MnFePd<sub>6</sub> [P4/mmm] / r²SCAN / N(E) within ~0.2 eV of E<sub>F</sub> 0.613 states/eV per atom / spin polarization near E<sub>F</sub> -39.37 % / largest atomic spin magnetic moment 4.132 Bohr magnetons
IrSi (iridium monosilicide) [Pm-3m] / LDA (VWN) / N(E) within ~0.2 eV of E<sub>F</sub> 1.137 states/eV per atom / average Fermi velocity 3.473 10⁵ m/s
PtPdNiSi [Pmc21] / LAK / N(E) within ~0.2 eV of E<sub>F</sub> 0.501 states/eV per atom
RuNbO<sub>4</sub> [Cmmm], applied [100]–[010] shear of +2.25% / GGA-PBEsol / N(E) within ~0.2 eV of E<sub>F</sub> 0.596 states/eV per atom / spin polarization near E<sub>F</sub> -43.17 % / largest atomic spin magnetic moment 0.577 Bohr magnetons
CuInO2 [R3m] / GGA-PBE / N(E) within ~0.2 eV of E<sub>F</sub> 0.403 states/eV per atom / average Fermi velocity 1.832 10⁵ m/s
Ba<sub>3</sub>N [P6<sub>3</sub>/mcm] / PW91 / N(E) within ~0.2 eV of E<sub>F</sub> 0.775 states/eV per atom
TaPtS<sub>4</sub> [P2/m] / GGA-PBE / N(E) within ~0.2 eV of E<sub>F</sub> 0.553 states/eV per atom
MoVP<sub>2</sub>Cl<sub>2</sub> [P-6m2] / rev-vdW-DF2 / N(E) within ~0.2 eV of E<sub>F</sub> 0.892 states/eV per atom
CdAgZn<sub>2</sub> [Fm-3m], fixed MgAgZn<sub>2</sub> cell / GGA-PBEsol / N(E) within ~0.2 eV of E<sub>F</sub> 0.172 states/eV per atom / average Fermi velocity 16.11 10⁵ m/s
Al<sub>3</sub>NPSb [P3m1], uniaxially strained by +3% along [11-20], zero transverse strain / LDA / N(E) within ~0.2 eV of E<sub>F</sub> 0.229 states/eV per atom / E<sub>strained</sub> − E<sub>unstrained</sub> 5.381 meV atom⁻¹ / uniaxial stress (tension positive) 3.017 GPa
Sr<sub>2</sub>Hg<sub>4</sub>CdSn [R-3m] / WC / N(E) within ~0.2 eV of E<sub>F</sub> 0.493 states/eV per atom
SnSi<sub>3</sub>C<sub>2</sub>Ge<sub>2</sub> [Cm], under uniaxial strain of +1% in the [001] direction / GGA-PBE / N(E) within ~0.2 eV of E<sub>F</sub> 0.109 states/eV per atom